{"formula": "HF/H₃O⁺-mediated cleavage of the Ge–N bond in aqueous solution (oxidised germanium nitride surface modelled as a Ge(OH)₃-NHGe(OH)₃ cluster)", "case": "with 3 extra water molecules treated explicitly, 1 mol L⁻¹ preassembled etchant, via an associative pathway", "xc": "r2SCAN-D4/SMD//B3LYP-D4", "remark": "this method missed its lab check", "complexation free energy at 25 °C (reactant complex minus separated reactants) [kJ/mol]": -0.9, "Gibbs free energy change at 25 °C from the separated reactants to transition state 1 (Ge-F bond-forming step) [kJ/mol]": 4.0, "G_rel of the intermediate (adduct, 25 °C, separated reactants as reference) [kJ/mol]": -39.2, "ΔG‡(TS2) with respect to the separated reactants for Ge–N bond scission at 25 °C [kJ/mol]": -6.1, "product-complex free energy at 25 °C, referenced to the free reactants [kJ/mol]": -51.9}
{"formula": "reaction of aqueous H₃PO₄ with Ga(OH)₂(H₂O)-OIn(OH)₂(H₂O) (a model cluster for oxides of In, Ga, Zn or Sn, including IGZO and ITO) that breaks the Ga-O bond", "case": "explicit solvation by 3 further H2O, 1 mol dm⁻³ etchant, mechanism in which the metal first coordinates the new ligand", "xc": "PBE0-D3(BJ)/SMD//B3LYP-D4", "remark": "this method missed its lab check; includes the metal's uptake of water; the metal may hold too few waters; forms with a further bridge, which can be much lower, were left out", "complexation free energy at 25 °C (reactant complex minus separated reactants) [kJ/mol]": -64.0, "Gibbs free energy of the first transition state (Ga-O bond formation and H transfer) relative to the separated reactants at 25 °C [kJ/mol]": -46.6, "ΔG(separated reactants → intermediate) at 25 °C, with the bond still intact and a new ligand other than water on the metal [kJ/mol]": -83.5, "ΔG‡(TS2) with respect to the separated reactants for Ga–O bond scission at 25 °C [kJ/mol]": -32.4, "product-complex free energy at 25 °C, referenced to the free reactants [kJ/mol]": -69.4}
{"formula": "the aqueous cleavage of the Si-O bond of Si(OSiH3)2(OH)-OSiH3 (a cluster model of SiO2) by H3PO4", "case": "3 further explicit waters, etchant at 1 mol/L, associative path", "xc": "LC-ωPBE-D3(BJ)/SMD//B3LYP-D4", "remark": "this method missed its lab check", "complexation free energy at 25 °C (reactant complex minus separated reactants) [kJ/mol]": 24.0, "G_rel of the intermediate (adduct, 25 °C, separated reactants as reference) [kJ/mol]": 70.8, "ΔG‡(TS2) with respect to the separated reactants for Si–O bond scission at 25 °C [kJ/mol]": 75.0, "product-complex free energy at 25 °C, referenced to the free reactants [kJ/mol]": 31.7}
{"formula": "F⁻ attack in aqueous solution that breaks the Si–Si bond of Si(OH)F-Si on a (100)-type edge of a ten-atom silicon cage passivated with hydrogen", "case": "associative attack at 1 molar etchant, with 3 more water molecules included explicitly", "xc": "r2SCAN-D4/SMD//B3LYP-D4", "remark": "this method missed its lab check", "complexation free energy at 25 °C (reactant complex minus separated reactants) [kJ/mol]": 8.8, "Gibbs free energy of the first intermediate (adduct) relative to the separated reactants at 25 °C [kJ/mol]": 3.6, "ΔG(separated reactants → Int2) at 25 °C, with the bond cleaved and a new substituent on the central atom [kJ/mol]": 13.1, "ΔG‡ for H transfer via TS3 measured from the separated reactants at 25 °C [kJ/mol]": 7.5, "product-complex free energy at 25 °C, referenced to the free reactants [kJ/mol]": -89.7}
{"formula": "oxidation of the Ge–Si bond in GeH₂(SiH₃)-SiH₃ (a cluster model of SiGe) by aqueous H₂O₂ in the presence of H₃O⁺", "case": "1 mol dm⁻³ preassociated etchant, 3 further water molecules treated explicitly, oxidation in one elementary step", "xc": "r2SCAN-D4/SMD//B3LYP-D4", "remark": "this method missed its lab check", "complexation free energy at 25 °C (reactant complex minus separated reactants) [kJ/mol]": 27.1, "Gibbs energy of the transition state relative to the separated reactants (Ge-O forms, Si-O forms, Ge-Si breaks, O-O breaks and 2 H transfers, 25 °C) [kJ/mol]": 84.1, "product-complex free energy at 25 °C, referenced to the free reactants [kJ/mol]": -400.0}
{"formula": "Si-O bond breaking by F⁻(aq) in SiO₂ modeled as a Si(OH)F₂-OSi(OH)₃ cluster", "case": "associative attack at 1 molar etchant, with 3 more water molecules included explicitly", "xc": "r2SCAN-D4/SMD//B3LYP-D4", "remark": "this method missed its lab check", "complexation free energy at 25 °C (reactant complex minus separated reactants) [kJ/mol]": -23.5, "Gibbs free energy change at 25 °C from the separated reactants to transition state 1 (Si-F bond-forming step) [kJ/mol]": -1.9, "Gibbs free energy of the first intermediate (adduct) relative to the separated reactants at 25 °C [kJ/mol]": -33.0, "ΔG_TS2 relative to the free reactants (Si-O bond forming, T = 25 °C) [kJ/mol]": 6.1, "Gibbs energy ΔG of the 2nd intermediate (addition complex) relative to the infinitely separated reactants at 25 °C [kJ/mol]": -0.4, "free-energy change from the separated reactants to the third transition state at 25 °C (breaking of the Si-O bond and transfer of 3 H) [kJ/mol]": 26.8}
{"formula": "the aqueous cleavage of the Al-O bond of Al(OH)2(H2O)-OSi(OH)3 (a cluster model of a silicate of Al) by F⁻", "case": "3 further explicit waters, etchant at 1 mol/L, a path on which the metal first binds the new group", "xc": "ωB97M-V/SMD//B3LYP-D4", "remark": "this method missed its lab check; includes the metal's uptake of water; the metal may hold too few waters; forms with a further bridge, which can be much lower, were left out", "complexation free energy at 25 °C (reactant complex minus separated reactants) [kJ/mol]": -14.0, "Gibbs free energy change at 25 °C from the separated reactants to transition state 1 (Al-F bond-forming step) [kJ/mol]": 17.3, "Gibbs free energy of the first intermediate (bond intact, new non-water ligand on the metal) relative to the separated reactants at 25 °C [kJ/mol]": -52.3, "TS2 free energy vs. free reactants (2 H transfers, 25 °C) [kJ/mol]": 15.3, "relative free energy of the bond-intact second intermediate bearing a new non-aqua ligand on the metal (25 °C, sum of isolated reactants set to zero) [kJ/mol]": -7.9, "product-complex free energy at 25 °C, referenced to the free reactants [kJ/mol]": -31.1}
{"formula": "H₃O⁺-mediated Ge–O bond hydrolysis in GeH₂(SiH₃)–OH (SiGe cluster model) in aqueous solution", "case": "associative attack at 1 molar etchant, with 3 more water molecules included explicitly", "xc": "LC-ωPBE-D3(BJ)/SMD//B3LYP-D4", "remark": "this method missed its lab check", "complexation free energy at 25 °C (reactant complex minus separated reactants) [kJ/mol]": 22.8, "Gibbs free energy of the first transition state (Ge-O bond formation and H transfer) relative to the separated reactants at 25 °C [kJ/mol]": 32.7, "G_rel of the intermediate (adduct, 25 °C, separated reactants as reference) [kJ/mol]": 26.0, "product-complex free energy at 25 °C, referenced to the free reactants [kJ/mol]": 22.4}
{"formula": "the aqueous cleavage of the Ga-As bond of GaCl2(H2O)-AsH2 (a cluster model of GaAs) by OH⁻", "case": "3 further explicit waters, etchant at 1 mol/L, hydrolysis", "xc": "ωB97M-V/SMD//B3LYP-D4", "remark": "this method missed its lab check; includes the metal's uptake of water; the metal may hold too few waters", "complexation free energy at 25 °C (reactant complex minus separated reactants) [kJ/mol]": -61.7, "Gibbs energy of the first transition state relative to the separated reactants (Ga-As breaks, 25 °C) [kJ/mol]": 45.8, "Gibbs energy of the intermediate relative to the separated reactants (with the bond broken and no new group other than water on the metal, 25 °C) [kJ/mol]": 22.2, "product-complex free energy at 25 °C, referenced to the free reactants [kJ/mol]": -59.7}
{"formula": "H₃O⁺-assisted cleavage of the Si–O bond by HF in water for the SiF₃-OSi(OSiH₃)₃ cluster model of SiO₂", "case": "with 3 extra water molecules treated explicitly, 1 mol L⁻¹ preassembled etchant, via an associative pathway", "xc": "LC-ωPBE-D3(BJ)/SMD//B3LYP-D4", "remark": "this method missed its lab check", "complexation free energy at 25 °C (reactant complex minus separated reactants) [kJ/mol]": 37.0, "Gibbs free energy of the first transition state (Si-F bond formation and H transfer) relative to the separated reactants at 25 °C [kJ/mol]": 49.9, "Gibbs free energy of the first intermediate (adduct) relative to the separated reactants at 25 °C [kJ/mol]": 32.5, "ΔG_TS2 relative to the free reactants (Si-O bond forming, T = 25 °C) [kJ/mol]": 45.1, "Gibbs energy ΔG of the 2nd intermediate (addition complex) relative to the infinitely separated reactants at 25 °C [kJ/mol]": 34.8, "ΔG(INT3, adduct) vs. separated reactants at 25 °C [kJ/mol]": 22.6}
{"formula": "wet-etch step in which HF in water breaks the Ge-O bond of the GeO₂ cluster model Ge(OGeH₃)(OH)₂-OGeH₃", "case": "associative attack at 1 molar etchant, with 3 more water molecules included explicitly", "xc": "LC-ωPBE-D3(BJ)/SMD//B3LYP-D4", "remark": "this method missed its lab check", "complexation free energy at 25 °C (reactant complex minus separated reactants) [kJ/mol]": 12.9, "Gibbs activation energy ΔG‡ of TS1 measured from the separate reactants (2 H transfers with formation of the Ge-F bond, 25 °C) [kJ/mol]": 46.0, "Gibbs free energy of the first intermediate (adduct) relative to the separated reactants at 25 °C [kJ/mol]": 23.5, "relative Gibbs energy of TS2 (hydrogen transfer, 25 °C, separated reactants as zero) [kJ/mol]": 27.7, "Gibbs energy ΔG of the 2nd intermediate (addition complex) relative to the infinitely separated reactants at 25 °C [kJ/mol]": 13.5, "ΔG(TS3, Ge–O cleavage) vs. separated reactants at 25 °C [kJ/mol]": 32.7}
{"formula": "the aqueous cleavage of the B-O bond of [B(OH)F2-OSiH3]⁻ (a cluster model of borosilicate glass) by OH⁻", "case": "3 further explicit waters, etchant at 1 mol/L, dissociative path", "xc": "ωB97M-V/SMD//B3LYP-D4", "remark": "this method missed its lab check; continuum solvation is poor at so high a charge", "complexation free energy at 25 °C (reactant complex minus separated reactants) [kJ/mol]": 30.6, "Gibbs energy of the first transition state relative to the separated reactants (B-O breaks, 25 °C) [kJ/mol]": 89.6, "Gibbs free energy of the intermediate (bond cleaved, nothing in its place) relative to the separated reactants at 25 °C [kJ/mol]": 71.8, "G_rel of the second TS (H transfer and B–O bond formation, 25 °C, zero at the isolated reactants) [kJ/mol]": 92.0, "product-complex free energy at 25 °C, referenced to the free reactants [kJ/mol]": 10.4}
{"formula": "GeH(SiH₃)₂-SiH₃ + HO₂⁻ reaction in aqueous solution (Ge–Si bond oxidation, SiGe cluster model)", "case": "3 additional explicit water molecules, 1 M etchant, stepwise oxidation", "xc": "ωB97M-V/C-PCM//B3LYP-D4", "remark": "this method missed its lab check", "complexation free energy at 25 °C (reactant complex minus separated reactants) [kJ/mol]": 25.9, "Gibbs free energy change at 25 °C from the separated reactants to transition state 1 (Si-O bond-forming step) [kJ/mol]": 31.4, "Gibbs free energy of the first intermediate (bond intact) relative to the separated reactants at 25 °C [kJ/mol]": 1.6, "ΔG(separated reactants → intermediate 2) at 25 °C (bond cleavage with no replacement) [kJ/mol]": -5.0, "Gibbs energy of the third transition state relative to the separated reactants (Ge-O forms and O-O breaks, 25 °C) [kJ/mol]": 37.9, "product-complex free energy at 25 °C, referenced to the free reactants [kJ/mol]": -405.4}
{"formula": "HF₂⁻-mediated Si–N bond breaking in the Si(NH₂)₃-NH₂ cluster model of silicon nitride in water", "case": "associative attack at 1 molar etchant, with 3 more water molecules included explicitly", "xc": "PBE0-D3(BJ)/SMD//B3LYP-D4", "remark": "this method missed its lab check", "complexation free energy at 25 °C (reactant complex minus separated reactants) [kJ/mol]": 11.5, "Gibbs free energy change at 25 °C from the separated reactants to transition state 1 (Si-F bond-forming step) [kJ/mol]": 35.2, "Gibbs free energy of the first intermediate (adduct) relative to the separated reactants at 25 °C [kJ/mol]": -22.5, "Gibbs energy ΔG of the 2nd intermediate (addition complex) relative to the infinitely separated reactants at 25 °C [kJ/mol]": -22.9, "ΔG‡(TS2) with respect to the separated reactants for Si–N bond scission at 25 °C [kJ/mol]": 2.0, "product-complex free energy at 25 °C, referenced to the free reactants [kJ/mol]": -59.9}
{"formula": "cleavage of the Si–Si bond in the Si cluster model SiHF₂-SiH₃ by aqueous F⁻", "case": "associative attack at 1 molar etchant, with 3 more water molecules included explicitly", "xc": "ωB97M-V/SMD//B3LYP-D4", "remark": "this method missed its lab check", "complexation free energy at 25 °C (reactant complex minus separated reactants) [kJ/mol]": 28.7, "Gibbs free energy change at 25 °C from the separated reactants to transition state 1 (Si-F bond-forming step) [kJ/mol]": 29.4, "Gibbs free energy of the first intermediate (adduct) relative to the separated reactants at 25 °C [kJ/mol]": -14.2, "ΔG_TS2 relative to the free reactants (Si-O bond forming, T = 25 °C) [kJ/mol]": 16.0, "Gibbs energy ΔG of the 2nd intermediate (addition complex) relative to the infinitely separated reactants at 25 °C [kJ/mol]": 13.2, "Gibbs energy of the third transition state relative to the separated reactants (Si-Si breaks, 25 °C) [kJ/mol]": 51.5}
{"formula": "Si-O bond breaking by F⁻(aq) in SiO₂ modeled as a Si(OH)₃-OSi(OSiH₃)₃ cluster", "case": "associative attack at 1 molar etchant, with 3 more water molecules included explicitly", "xc": "ωB97M-V/C-PCM//B3LYP-D4", "remark": "this method missed its lab check", "complexation free energy at 25 °C (reactant complex minus separated reactants) [kJ/mol]": 0.0, "Gibbs free energy change at 25 °C from the separated reactants to transition state 1 (Si-F bond-forming step) [kJ/mol]": 30.2, "G_rel of the intermediate (adduct, 25 °C, separated reactants as reference) [kJ/mol]": 2.1, "ΔG‡(TS2) with respect to the separated reactants for Si–O bond scission at 25 °C [kJ/mol]": 40.4, "product-complex free energy at 25 °C, referenced to the free reactants [kJ/mol]": 26.7}
{"formula": "Si-N cleavage reaction in the SiN_x wet etch by aqueous HF (model cluster Si(NH₂)₂(OH)-N(SiH₃)₂)", "case": "associative attack at 1 molar etchant, with 3 more water molecules included explicitly", "xc": "ωB97M-V/SMD//B3LYP-D4", "remark": "this method missed its lab check", "complexation free energy at 25 °C (reactant complex minus separated reactants) [kJ/mol]": -1.4, "Gibbs free energy change at 25 °C from the separated reactants to transition state 1 (Si-F bond-forming step) [kJ/mol]": 13.7, "Gibbs free energy of the first intermediate (adduct) relative to the separated reactants at 25 °C [kJ/mol]": -31.1, "relative Gibbs energy of TS2 (hydrogen transfer, 25 °C, separated reactants as zero) [kJ/mol]": 8.8, "Gibbs energy ΔG of the 2nd intermediate (addition complex) relative to the infinitely separated reactants at 25 °C [kJ/mol]": 8.2, "ΔG(25 °C) for separated reactants → TS3 (H transfer accompanying Si–O formation) [kJ/mol]": 18.9}
{"formula": "wet-etch step in which HF in water breaks the Ga-O bond of the Ga₂O₃ cluster model Ga(OH)₂(H₂O)-OGa(OH)₂(H₂O)", "case": "explicit solvation by 3 further H2O, 1 mol dm⁻³ etchant, mechanism in which the metal first coordinates the new ligand", "xc": "LC-ωPBE-D3(BJ)/SMD//B3LYP-D4", "remark": "this method missed its lab check; includes the metal's uptake of water; the metal may hold too few waters; forms with a further bridge, which can be much lower, were left out", "complexation free energy at 25 °C (reactant complex minus separated reactants) [kJ/mol]": -7.3, "Gibbs free energy change at 25 °C from the separated reactants to transition state 1 (Ga-F bond-forming step) [kJ/mol]": 24.5, "ΔG(separated reactants → intermediate) at 25 °C, with the bond still intact and a new ligand other than water on the metal [kJ/mol]": -22.3, "ΔG‡(TS2) with respect to the separated reactants for Ga–O bond scission at 25 °C [kJ/mol]": 12.9, "product-complex free energy at 25 °C, referenced to the free reactants [kJ/mol]": -12.4}
{"formula": "Si–Si bond cleavage in the silicon cluster model Si(OH)₃-SiH₃ by aqueous HO₂⁻ with the O–O bond left intact", "case": "associative attack at 1 molar etchant, with 3 more water molecules included explicitly", "xc": "r2SCAN-D4/SMD//B3LYP-D4", "remark": "this method missed its lab check", "complexation free energy at 25 °C (reactant complex minus separated reactants) [kJ/mol]": -23.3, "Gibbs free energy change at 25 °C from the separated reactants to transition state 1 (Si-O bond-forming step) [kJ/mol]": 13.6, "Gibbs free energy of the first intermediate (adduct) relative to the separated reactants at 25 °C [kJ/mol]": -3.8, "G_rel of the second TS (Si–Si bond rupture, 25 °C, zero at the isolated reactants) [kJ/mol]": 30.4, "ΔG(separated reactants → Int2) at 25 °C, with the bond cleaved and a new substituent on the central atom [kJ/mol]": -10.5, "ΔG‡ for H transfer via TS3 measured from the separated reactants at 25 °C [kJ/mol]": -12.3}
{"formula": "the aqueous cleavage of the Ga-N bond of [Ga(OH)3-NH2]⁻ (a cluster model of GaN in an alkali) by acid hydrolysis with H3O⁺", "case": "3 further explicit waters, etchant at 1 mol/L, hydrolysis", "xc": "r2SCAN-D4/SMD//B3LYP-D4", "remark": "this method missed its lab check; includes the metal's uptake of water; the metal may hold too few waters", "complexation free energy at 25 °C (reactant complex minus separated reactants) [kJ/mol]": -101.4, "ΔG‡ (Ga–N cleavage, 25 °C, vs. separated reactants) [kJ/mol]": -64.9, "product-complex free energy at 25 °C, referenced to the free reactants [kJ/mol]": -102.9}
{"formula": "Ge–H bond oxidation in GeF₃-H by aqueous H₂O₂", "case": "3 additional explicit water molecules, 1 M etchant, stepwise oxidation", "xc": "r2SCAN-D4/SMD//B3LYP-D4", "remark": "this method missed its lab check", "complexation free energy at 25 °C (reactant complex minus separated reactants) [kJ/mol]": 32.3, "Gibbs energy of the first transition state relative to the separated reactants (2 Ge-O bonds form, 25 °C) [kJ/mol]": 45.4, "Gibbs free energy of the first intermediate (adduct) relative to the separated reactants at 25 °C [kJ/mol]": 0.8, "Gibbs energy ΔG of the 2nd intermediate (addition complex) relative to the infinitely separated reactants at 25 °C [kJ/mol]": 16.8, "Gibbs energy of the third transition state relative to the separated reactants (H-O forms, Ge-H breaks and O-O breaks, 25 °C) [kJ/mol]": 57.0, "product-complex free energy at 25 °C, referenced to the free reactants [kJ/mol]": -389.8}
{"formula": "aqueous cleavage of the In-O bond of In(OH)2(H2O)-OSn(OH)3 (a cluster model of an oxide of In, Ga, Zn or Sn, such as IGZO or ITO) by HF", "case": "explicit solvation by 3 further H2O, 1 mol dm⁻³ etchant, mechanism in which the metal first coordinates the new ligand", "xc": "ωB97M-V/C-PCM//B3LYP-D4", "remark": "this method missed its lab check; includes the metal's uptake of water; the metal may hold too few waters; forms with a further bridge, which can be much lower, were left out", "complexation free energy at 25 °C (reactant complex minus separated reactants) [kJ/mol]": -90.8, "Gibbs free energy change at 25 °C from the separated reactants to transition state 1 (In-F bond-forming step) [kJ/mol]": -68.1, "ΔG(separated reactants → intermediate) at 25 °C, with the bond still intact and a new ligand other than water on the metal [kJ/mol]": -130.1, "ΔG‡(TS2) with respect to the separated reactants for In–O bond scission at 25 °C [kJ/mol]": -71.3, "product-complex free energy at 25 °C, referenced to the free reactants [kJ/mol]": -77.6}
{"formula": "wet-etch step in which HF in water breaks the Ti-O bond of the TiO₂ cluster model TiF₃-OTi(OH)₃", "case": "explicit solvation by 3 further H2O, 1 mol dm⁻³ etchant, mechanism in which the metal first coordinates the new ligand", "xc": "PBE0-D3(BJ)/SMD//B3LYP-D4", "remark": "this method missed its lab check; includes the metal's uptake of water; the metal may hold too few waters; forms with a further bridge, which can be much lower, were left out", "complexation free energy at 25 °C (reactant complex minus separated reactants) [kJ/mol]": -17.2, "Gibbs activation energy ΔG‡ of TS1 measured from the separate reactants (2 H transfers with formation of the Ti-F bond, 25 °C) [kJ/mol]": 11.7, "ΔG(separated reactants → intermediate) at 25 °C, with the bond still intact and a new ligand other than water on the metal [kJ/mol]": -39.9, "product-complex free energy at 25 °C, referenced to the free reactants [kJ/mol]": -25.9}
{"formula": "Hf–O scission in HfO₂ by NH₂OH(aq) (attacking atom: O, cluster model: Hf(OH)₃-OHf(OH)₃)", "case": "explicit solvation by 3 further H2O, 1 mol dm⁻³ etchant, mechanism in which the metal first coordinates the new ligand", "xc": "LC-ωPBE-D3(BJ)/SMD//B3LYP-D4", "remark": "this method missed its lab check; includes the metal's uptake of water; the metal may hold too few waters; forms with a further bridge, which can be much lower, were left out", "complexation free energy at 25 °C (reactant complex minus separated reactants) [kJ/mol]": -91.2, "Gibbs free energy of the first transition state (Hf-O bond formation and H transfer) relative to the separated reactants at 25 °C [kJ/mol]": -37.6, "Gibbs free energy of the first intermediate (bond intact, new non-water ligand on the metal) relative to the separated reactants at 25 °C [kJ/mol]": -82.6, "relative Gibbs energy of TS2 (hydrogen transfer, 25 °C, separated reactants as zero) [kJ/mol]": -69.2, "relative free energy of the bond-intact second intermediate bearing a new non-aqua ligand on the metal (25 °C, sum of isolated reactants set to zero) [kJ/mol]": -92.0, "ΔG(TS3, Hf–O cleavage) vs. separated reactants at 25 °C [kJ/mol]": -37.9}
{"formula": "Si-Ge bond breaking by F⁻(aq) in SiGe modeled as a SiH₃-GeH₃ cluster", "case": "associative attack at 1 molar etchant, with 3 more water molecules included explicitly", "xc": "r2SCAN-D4/SMD//B3LYP-D4", "remark": "this method missed its lab check", "complexation free energy at 25 °C (reactant complex minus separated reactants) [kJ/mol]": 35.0, "Gibbs free energy change at 25 °C from the separated reactants to transition state 1 (Si-F bond-forming step) [kJ/mol]": 52.2, "Gibbs free energy of the first intermediate (adduct) relative to the separated reactants at 25 °C [kJ/mol]": 43.2, "ΔG(separated reactants → Int2) at 25 °C, with the bond cleaved and a new substituent on the central atom [kJ/mol]": 64.5, "relative Gibbs energy of IM3 at 25 °C (bond broken, new group bound to the center, separated reactants = 0) [kJ/mol]": 60.4, "Gibbs free energy of the fourth transition state (H transfer) relative to the separated reactants at 25 °C [kJ/mol]": 65.0}
{"formula": "aqueous cleavage of the Si-Si bond of Si(OH)-Si under the dimer of a nine-atom cage cut from Si(100) and capped with H (a cluster model of silicon) by F⁻", "case": "associative attack at 1 molar etchant, with 3 more water molecules included explicitly", "xc": "ωB97M-V/C-PCM//B3LYP-D4", "remark": "this method missed its lab check", "complexation free energy at 25 °C (reactant complex minus separated reactants) [kJ/mol]": 18.1, "Gibbs free energy change at 25 °C from the separated reactants to transition state 1 (Si-F bond-forming step) [kJ/mol]": 30.0, "Gibbs free energy of the first intermediate (adduct) relative to the separated reactants at 25 °C [kJ/mol]": 19.3, "G_rel of the second TS (Si–Si bond rupture, 25 °C, zero at the isolated reactants) [kJ/mol]": 41.8, "ΔG(separated reactants → Int2) at 25 °C, with the bond cleaved and a new substituent on the central atom [kJ/mol]": 36.6, "ΔG‡ for H transfer via TS3 measured from the separated reactants at 25 °C [kJ/mol]": 40.6}
{"formula": "Ga–P bond cleavage in GaCl₂(H₂O)-PH₂ (a cluster model of GaP) by OH⁻ in aqueous solution", "case": "3 additional explicit water molecules, 1 M etchant, hydrolysis", "xc": "r2SCAN-D4/SMD//B3LYP-D4", "remark": "this method missed its lab check; includes the metal's uptake of water; the metal may hold too few waters", "complexation free energy at 25 °C (reactant complex minus separated reactants) [kJ/mol]": -64.8, "Gibbs energy of activation Δ‡G at 25 °C referenced to the separated reactants (Ga–O bond making, Ga–P bond breaking, hydrogen transfer) [kJ/mol]": 38.2, "product-complex free energy at 25 °C, referenced to the free reactants [kJ/mol]": -68.5}
{"formula": "aqueous cleavage of the Si-P bond of SiH2(OH)-PH2 (a cluster model of phosphorus-doped silicon) by HF2⁻", "case": "associative attack at 1 molar etchant, with 3 more water molecules included explicitly", "xc": "ωB97M-V/C-PCM//B3LYP-D4", "remark": "this method missed its lab check", "complexation free energy at 25 °C (reactant complex minus separated reactants) [kJ/mol]": 21.6, "G_rel of the intermediate (adduct, 25 °C, separated reactants as reference) [kJ/mol]": 25.5, "ΔG(TS2, Si–P cleavage + H transfer) vs. separated reactants at 25 °C [kJ/mol]": 33.3, "product-complex free energy at 25 °C, referenced to the free reactants [kJ/mol]": -84.5}
{"formula": "cleavage of the Si–Si bond in the Si cluster model Si(OH)₃-SiH₃ by aqueous F⁻", "case": "associative attack at 1 molar etchant, with 2 more water molecules included explicitly", "xc": "ωB97M-V/C-PCM//B3LYP-D4", "remark": "this method missed its lab check", "complexation free energy at 25 °C (reactant complex minus separated reactants) [kJ/mol]": -5.9, "Gibbs free energy change at 25 °C from the separated reactants to transition state 1 (Si-F bond-forming step) [kJ/mol]": 22.6, "Gibbs free energy of the first intermediate (adduct) relative to the separated reactants at 25 °C [kJ/mol]": 6.3, "G_rel of the second TS (Si–Si bond rupture, 25 °C, zero at the isolated reactants) [kJ/mol]": 29.7, "ΔG(separated reactants → Int2) at 25 °C, with the bond cleaved and a new substituent on the central atom [kJ/mol]": -1.3, "ΔG‡ for H transfer via TS3 measured from the separated reactants at 25 °C [kJ/mol]": 0.9}
{"formula": "the aqueous cleavage of the Si-O bond of SiF3-OSi(OH)3 (a cluster model of SiO2) by water (helped by H2SO4)", "case": "3 further explicit waters, etchant at 1 mol/L, its parts already together, associative path", "xc": "LC-ωPBE-D3(BJ)/SMD//B3LYP-D4", "remark": "this method missed its lab check", "complexation free energy at 25 °C (reactant complex minus separated reactants) [kJ/mol]": 15.4, "Gibbs free energy of the first intermediate (adduct) relative to the separated reactants at 25 °C [kJ/mol]": 22.8, "TS2 free energy vs. free reactants (2 H transfers, 25 °C) [kJ/mol]": 47.1, "Gibbs energy ΔG of the 2nd intermediate (addition complex) relative to the infinitely separated reactants at 25 °C [kJ/mol]": 29.4, "ΔG‡ for H transfer via TS3 measured from the separated reactants at 25 °C [kJ/mol]": 39.3, "ΔG(INT3, adduct) vs. separated reactants at 25 °C [kJ/mol]": 33.4}
{"formula": "the aqueous cleavage of the Ge-N bond of Ge(OH)3-NHGe(OH)3 (a cluster model of the oxidised surface of a nitride of Ge) by HF", "case": "3 further explicit waters, etchant at 1 mol/L, associative path", "xc": "ωB97M-V/C-PCM//B3LYP-D4", "remark": "this method missed its lab check", "complexation free energy at 25 °C (reactant complex minus separated reactants) [kJ/mol]": 36.7, "Gibbs free energy of the first transition state (Ge-F bond formation and H transfer) relative to the separated reactants at 25 °C [kJ/mol]": 26.9, "Gibbs free energy of the first intermediate (adduct) relative to the separated reactants at 25 °C [kJ/mol]": 18.9, "relative Gibbs energy of TS2 (hydrogen transfer, 25 °C, separated reactants as zero) [kJ/mol]": 29.0, "Gibbs energy ΔG of the 2nd intermediate (addition complex) relative to the infinitely separated reactants at 25 °C [kJ/mol]": -23.1, "ΔG(TS3, Ge–N cleavage) vs. separated reactants at 25 °C [kJ/mol]": -2.8}
{"formula": "the aqueous cleavage of the Si-Br bond of SiH3-Br by water", "case": "3 further explicit waters, in pure water, associative path", "xc": "ωB97M-V/C-PCM//B3LYP-D4", "remark": "this method missed its lab check", "complexation free energy at 25 °C (reactant complex minus separated reactants) [kJ/mol]": 24.7, "G_rel of the intermediate (adduct, 25 °C, separated reactants as reference) [kJ/mol]": -0.9, "ΔG(TS2, Si–Br cleavage + H transfer) vs. separated reactants at 25 °C [kJ/mol]": 2.4, "product-complex free energy at 25 °C, referenced to the free reactants [kJ/mol]": -24.3}